First-principles data

At the r2SCAN level, a Zn atom (bonded to 3 O; to 4 O without the defect; 2.50 Å from the defect) at interstitial H (charge -1; as a hydroxyl; nearest metals Ga at 2.3 Å, Zn at 2.5 Å, Zn at 2.5 Å, Zn at 2.5 Å and Ga at 2.6 Å) in non-crystalline In–Ga–Zn oxide with [In]:[Ga]:[Zn] = 4:2:3 (remark: not checked against measurements; a learned potential made the glass; it may ionize in a larger cell; metals trap two of the electrons, and in HSE06 such forms are almost never as stable as charge +1; without the cell's charged background, about 0.2 eV higher per unit of positive charge; with the core hole its sign may differ) shows an initial-state Zn 1s core-level shift (CLS) from the mean Zn binding energy in the defect-free film of 0.43 eV and an initial-state contribution to the Zn 1s binding energy shift, referenced to the same atom with no defect present of 0.48 eV.